Computed values

MoRu₄Al₃ in P4/mmm, #123 by HSE06 hybrid DFT => elastic constant C33 457.5 GPa, elastic constant C44 120.1 GPa, Poisson's ratio (Hill average) 0.274, longitudinal speed of sound in a polycrystal 6.965 km/s, transverse speed of sound in a polycrystal 3.885 km/s, elastic Debye temperature 541.4 K
Li₄ZnN₂ in R3̄m, #166 by DFT (PBEsol) => elastic constant C13 27.66 GPa, elastic constant C33 229.5 GPa, elastic constant C44 38.73 GPa, Poisson's ratio (Hill average) 0.224, longitudinal speed of sound in a polycrystal 6.841 km/s, transverse speed of sound in a polycrystal 4.082 km/s
zinc tantalate (ZnTa₂O₆) in C2/m, #12, on the lattice of CdTa2O6 by r2SCAN+D3(BJ) (remark: without LO-TO splitting) => highest zone-center phonon 849 cm⁻¹
rutile niobium dioxide in P4₂/mnm, #136, at 2.5 GPa by rev-vdW-DF2 => density of states within about 0.2 eV of the Fermi level 0.518 states/eV per atom